{"compound": "amorphous HfO2 with 6.7 OH per nm²", "system": "reaction [C6H6N]* + HfCpCl3 → Cl* + [C6H6N]Hf(C5H5)Cl2 (HfCpCl3 = trichloro(cyclopentadienyl)hafnium) at a full inhibitor layer of aniline (bound by aniline + OH* → C6H6N* + H2O; 4.2 per nm²), 1.19 nm² cell, gas at 10 Pa", "method": "transition-state theory on HSE06-D3(BJ)//r²SCAN+rVV10", "remark": "not checked against measurements; one patch of a glass that a learned potential made; with estimated vibrations", "E_a(from adsorbed state, 250 °C) in the Arrhenius rate law [eV]": 1.40, "lg(k/s⁻¹) for the reaction starting from the adsorbed state, 250 °C": -2.3, "log10 k_r (reverse reaction, k_r in s⁻¹) at 250 °C": -2.4, "Arrhenius activation energy of the gaseous product's desorption step, 250 °C [eV]": 0.91, "250 °C desorption rate constant of the gaseous product, as log10(k/s⁻¹)": 11.3, "log10 of the fraction of impinging molecules that react at 250 °C": -14.3}
{"compound": "clean TiN(100)", "system": "tricarbonyl(1,3-cyclohexadiene)ruthenium adsorbed on a full inhibitor layer of aniline (bound by aniline → C6H6N* + ½ H2; 4.5 per nm²), 1.78 nm² cell", "method": "r²SCAN+rVV10", "smallest separation between an C atom of the molecule and an H atom of an inhibitor [Å]": 2.62, "vertical distance of the precursor's Ru above the undisturbed layer's highest heavy atom [Å]": 3.6, "net charge of the adsorbed molecule by Bader charge analysis [e]": -0.02}
{"compound": "Si0.5Ge0.5(100)-(2×1) slab with one H adsorbed on each atom of the surface dimers", "system": "reaction Ge-H* + SiCl4 → Ge-Cl* + SiHCl3, 1.22 nm² cell", "method": "rev-vdW-DF2//r²SCAN+rVV10", "remark": "not checked against measurements; one random arrangement of the alloy", "reaction energy to the adsorbed products, relative to the separated reactants [eV]": -0.29, "reaction energy from the separated reactants to the separated products [eV]": 0.00, "by-product desorption energy [eV]": 0.29}
{"compound": "hydroxylated ZrO2(-111) in the monoclinic phase, with 4.5 bridging OH/nm²", "system": "reaction O-H* + MoCl5 → O-MoCl4* + HCl at a full inhibitor layer of ethanol (bound by EtOH + OH* → C2H5O* + H2O; 4.5 per nm²), less one molecule per cell,, 1.33 nm² cell", "method": "r²SCAN+rVV10", "remark": "not checked against measurements", "saddle-point energy relative to the isolated reactants [eV]": -1.68, "transition-state energy relative to the adsorbed state [eV]": 0.19, "ΔE‡ shift of the TS level by the inhibitor (inhibited − uninhibited, best site on each) [eV]": 0.41, "reaction energy to the adsorbed products, relative to the separated reactants [eV]": -2.28, "reaction energy from the separated reactants to the separated products [eV]": -1.85}
{"compound": "methylated amorphous SiO2 (a model of SiOCH), with 2.8 Si-CH3 and 1.4 OH per nm², carrying the product of O-H* + CoCp2 → O-Co(C5H5)* + CpH", "system": "reaction Co(C5H5)* + H2 → CoH(C5H5)* + H* (with that H on an atom that held the fragment), 1.45 nm² cell, gas at 10 Pa", "method": "transition-state theory on r²SCAN+rVV10", "remark": "not checked against measurements; a spin crossing wasn't calculated; one patch of a glass that a learned potential made; the precursor's own reaction is doubtful; the product can fall back, so it assumes a further step that takes 1 s; the slab may have a lower form; with estimated vibrations", "log10(r_net / s⁻¹) per site at 150 °C, competing reactions neglected": -15.6, "log10(r_net / s⁻¹) per site at 250 °C, competing reactions neglected": -14.9, "log10(r_net / s⁻¹) per site at 350 °C, competing reactions neglected": -14.4, "log10(r_net / s⁻¹) per site at 450 °C, competing reactions neglected": -14.0}
{"compound": "(0001)-oriented Ru with a (2×2) superstructure of hcp-bound O (one O per four surface Ru atoms)", "system": "reaction Ru(EtCp)2 → C14H17Ru* + H* (by C-H scission, with the H going to the surface's O; Ru(EtCp)2 = bis(ethylcyclopentadienyl)ruthenium) at a full inhibitor layer of butanethiol (bound by BuSH → C4H9S* + ½ H2; 5.7 per nm²), less one molecule per cell,, 1.76 nm² cell, gas at 10 Pa", "method": "transition-state theory on optB88-vdW//r²SCAN+rVV10", "remark": "not checked against measurements; from a constrained structure, not a true saddle; the final products' energy is unknown; the inhibitors move aside, over an unknown barrier; the reference layer relaxed to a lower form; with estimated vibrations", "log10(r_net / s⁻¹) per site at 150 °C, competing reactions neglected": -34.7, "log10(r_net / s⁻¹) per site at 250 °C, competing reactions neglected": -28.2, "log10(r_net / s⁻¹) per site at 350 °C, competing reactions neglected": -23.8}
{"compound": "clean (110) facet of Mo", "system": "reaction MoF6 → MoF4* + F* + F* at a full inhibitor layer of aniline (bound by aniline → C6H6N* + ½ H2; 2.6 per nm²), 1.54 nm² cell", "method": "optB88-vdW//r²SCAN+rVV10", "remark": "not checked against measurements; the adsorbed precursor is ionized, so this holds only at about one per cell; the inhibitors move aside, over an unknown barrier", "transition-state energy relative to the adsorbed state [eV]": 0.97}
{"compound": "Ru(0001) surface covered by disordered RuO2 with 3.8 OH/nm² (Ru native-oxide model)", "system": "reaction [C4H9S]* + MoCl5 → Cl* + [C4H9S]MoCl4 at a full inhibitor layer of butanethiol (bound by BuSH + OH* → C4H9S* + H2O; 3.8 per nm²), less one molecule per cell,, 1.57 nm² cell, gas at 10 Pa", "method": "transition-state theory on optB88-vdW//r²SCAN+rVV10", "remark": "not checked against measurements; from a constrained structure, not a true saddle; its electronic state is in doubt; one patch of a glass that a learned potential made; the adsorbed precursor is ionized, so this holds only at about one per cell; the reference layer relaxed to a lower form; with estimated vibrations", "log10(r_net / s⁻¹) per site at 250 °C, competing reactions neglected": 1.4, "log10(r_net / s⁻¹) per site at 400 °C, competing reactions neglected": 2.4, "log10(r_net / s⁻¹) per site at 550 °C, competing reactions neglected": 2.9}
{"compound": "bare C54-TiSi2(001)", "system": "dimethylbis(methylcyclopentadienyl)hafnium adsorbed, 1.57 nm² cell", "method": "rev-vdW-DF2//r²SCAN+rVV10", "remark": "not checked against measurements; includes a rearrangement of the surface; the slab has a lower form", "molecular adsorption energy (negative if bound) [eV]": -1.52}
{"compound": "clean (110) facet of W", "system": "reaction MoOCl4 → MoOCl3* + Cl* at a full inhibitor layer of aniline (bound by aniline → C6H6N* + ½ H2; 2.7 per nm²), less one molecule per cell,, 1.48 nm² cell", "method": "r²SCAN+rVV10", "remark": "not checked against measurements; from a constrained structure, not a true saddle", "saddle-point energy relative to the isolated reactants [eV]": -5.71, "transition-state energy relative to the adsorbed state [eV]": 0.57}
{"compound": "β-Si3N4(0001) with a mixed termination of Si-H at 6.0 nm⁻² and NH at 6.0 nm⁻²", "system": "reaction Si-H* + Hf(NMe2)4 → Si-NMe2* + HfH(NMe2)3 (Hf(NMe2)4 = tetrakis(dimethylamido)hafnium), 1.50 nm² cell, gas at 10 Pa", "method": "transition-state theory on ωB97M-V//r²SCAN+rVV10", "remark": "r2SCAN+rVV10 missed its lab check on sticking probabilities; with estimated vibrations", "lg(k/s⁻¹) for the reaction starting from the adsorbed state, 250 °C": -2.9}
{"compound": "Si(100)-(2×1), with one OH and one H on each dimer, and every OH on the same side of the row", "system": "reaction Si-H* + MoCl5 → Si-Cl* + MoHCl4 at a full inhibitor layer of (dimethylamino)trimethylsilane (bound by SiMe3(NMe2) + H* → SiC3H9* + C2H7N; 3.4 per nm²), 1.18 nm² cell, gas at 10 Pa", "method": "transition-state theory on rev-vdW-DF2//r²SCAN+rVV10", "remark": "not checked against measurements; from a constrained structure, not a true saddle; with estimated vibrations", "E_a(from adsorbed state, 400 °C) in the Arrhenius rate law [eV]": 3.83, "lg(k/s⁻¹) for the reaction starting from the adsorbed state, 400 °C": -16.2, "log10 of the fraction of impinging molecules that react at 400 °C": -29.3}
{"compound": "hydroxylated rutile SnO2 (110) slab with 4.7 terminal OH/nm² and 4.7 bridging OH/nm²", "system": "reaction O-H* + Hf(NMe2)4 → O-Hf(NMe2)3* + HNMe2 (Hf(NMe2)4 = tetrakis(dimethylamido)hafnium) at a full inhibitor layer of (dimethylamino)trimethylsilane (bound by SiMe3(NMe2) + H* → SiC3H9* + C2H7N; 2.3 per nm²), 1.29 nm² cell, gas at 10 Pa", "method": "transition-state theory on optB88-vdW//r²SCAN+rVV10", "remark": "not checked against measurements; a product has no bond to the surface, and might desorb; a surface atom is drawn up, over an unknown barrier; from a constrained structure, not a true saddle; may be too low, as electrons probably enter the slab's coarsely sampled conduction band; sensitive to the slab's thickness; with estimated vibrations", "log10(r_net / s⁻¹) per site at 250 °C, competing reactions neglected": -21.4, "log10(r_net / s⁻¹) per site at 350 °C, competing reactions neglected": -18.8}
{"compound": "bare Co(0001)", "system": "reaction MoO2Cl2 → MoOCl2* + O* at a full inhibitor layer of butylphosphonic acid (bound by BuPO3H2 → PC4H10O3* + ½ H2; 5.4 per nm²), less one molecule per cell,, 1.47 nm² cell", "method": "rev-vdW-DF2//r²SCAN+rVV10", "remark": "not checked against measurements; the inhibitors move aside, over an unknown barrier", "reaction energy to the adsorbed products, relative to the separated reactants [eV]": -0.67}
{"compound": "clean (111) facet of Cu", "system": "reaction [C6H6N]* + NiCp2 → C5H5* + [C6H6N]Ni(C5H5) (NiCp2 = bis(cyclopentadienyl)nickel) at a full inhibitor layer of aniline (bound by aniline → C6H6N* + ½ H2; 5.4 per nm²), less one molecule per cell,, 1.48 nm² cell, gas at 10 Pa", "method": "transition-state theory on optB88-vdW//r²SCAN+rVV10", "remark": "not checked against measurements; a higher saddle may lie on the way; a lower path may exist; an inhibitor lifts off the surface, over an unknown barrier; from a constrained structure, not a true saddle; with estimated vibrations", "lg(k/s⁻¹) for the reaction starting from the adsorbed state, 250 °C": -18.0}
{"compound": "bare TiC(100)", "system": "reaction Hf(NEtMe)4 → C12H31HfN4* + H* (by C-H scission; Hf(NEtMe)4 = tetrakis(ethylmethylamido)hafnium), 1.21 nm² cell, gas at 10 Pa", "method": "transition-state theory on rev-vdW-DF2//r²SCAN+rVV10", "remark": "this method missed its lab check on sticking probabilities; crowded by its periodic images", "lg(k/s⁻¹) for the reaction starting from the adsorbed state, 250 °C": 5.4}
{"compound": "clean c-TaN(100), distorted", "system": "MoO2Cl2 adsorbed on a full inhibitor layer of (dimethylamino)trimethylsilane (bound by SiMe3(NMe2) → SiC5H14N* + ½ H2; 1.9 per nm²), less one molecule per cell,, 1.54 nm² cell, gas at 10 Pa", "method": "transition-state theory on rev-vdW-DF2//r²SCAN+rVV10", "remark": "not checked against measurements; a better pose may have been missed; its electronic state is in doubt; the ideal slab's distortion is peculiar to this cell; with estimated vibrations", "log10 θ_eq of the intact molecule at 400 °C, neglecting reactions": 0.0}
{"compound": "bare cubic TaN(100), distorted versus amorphous SiO2 with 4.1 OH per nm²", "system": "initial uptake of bis(ethylbenzene)molybdenum with no inhibitor, precursor at 10 Pa", "method": "transition-state theory on rev-vdW-DF2//r²SCAN+rVV10 (no better than guessing on published processes)", "remark": "this method missed its lab check on sticking probabilities; first steps on ideal surfaces, not a film's selectivity; one patch of a glass that a learned potential made; the limits are for a further step that takes 1 s or no time; the slab has a lower form; this approach missed its lab check on selectivity; uptake on SiO2 is rough; uptake on TaN(100) may be too high", "lower bound on log₁₀(r_TaN(100)/r_SiO2) at 150 °C": 6.5, "lower bound on log₁₀(r_TaN(100)/r_SiO2) at 250 °C": 6.4, "lower bound on log₁₀(r_TaN(100)/r_SiO2) at 350 °C": 6.2, "log10 of the TaN(100)/SiO2 uptake rate ratio, upper limit, at 150 °C": 8.9, "log10 of the TaN(100)/SiO2 uptake rate ratio, upper limit, at 250 °C": 10.9, "log10 of the TaN(100)/SiO2 uptake rate ratio, upper limit, at 350 °C": 12.2}
{"compound": "O-Ru(EtCp)*-modified a-Ta2O5 (4.7 OH per square nanometre), the chemisorbed product of O-H* + Ru(EtCp)(dmpd) → O-Ru(EtCp)* + Hdmpd", "system": "reaction Ru(EtCp)* + H2 → RuH* + EtCpH, 1.27 nm² cell", "method": "HSE06-D3(BJ)//r²SCAN+rVV10", "remark": "not checked against measurements; from a constrained structure, not a true saddle; one patch of a glass that a learned potential made; the precursor's own reaction is doubtful; the slab has a lower form", "saddle-point energy relative to the isolated reactants [eV]": 0.32}
{"compound": "hydroxylated wurtzite ZnO(0001), with 5.6 bridging OH per nm²", "system": "reaction Ru(tmm)(CO)3 → RuC7H6O3* (in which the surface's O-H bond parts; Ru(tmm)(CO)3 = tricarbonyl(trimethylenemethane)ruthenium) at a full inhibitor layer of (dimethylamino)trimethylsilane (bound by SiMe3(NMe2) + H* → SiC3H9* + C2H7N; 2.8 per nm²), less one molecule per cell,, 1.44 nm² cell", "method": "optB88-vdW//r²SCAN+rVV10", "remark": "not checked against measurements; other bonds change too; the polar slab has an unscreened field", "reaction energy to the adsorbed products, relative to the separated reactants [eV]": -1.23}